First-principles data

Q: What does DFT-PBEsol give for Ru2RhNi2Al5 (P4mm)?
A: The theoretical band gap is 0.0 eV.

Task: estimate the hybrid DFT (HSE06) result for a (010)-oriented surface of potassium palladium sulfide (K2PdS2) (Cmc2_1) (22.9 Å thick film).
Answer: mean distance to the nearest neighbour 2.664 Å, distance between the film's outermost nuclei 21.97 Å and shortest distance between two atoms 2.360 Å

Q: What does DFT (r2SCAN) give for Sc3Zr3MnBiSb (P-6)?
A: The formation energy is -0.5 eV/atom.

Task: estimate the hybrid DFT (HSE06) result for a neutral Pd-site vacancy (14-fold site) in magnesium yttrium palladium phosphide (MgYPd5P2) (P4/mmm) (cell size N_atoms = 36).
Answer: density of states within about 0.4 eV of the Fermi level 0.203 states/eV per atom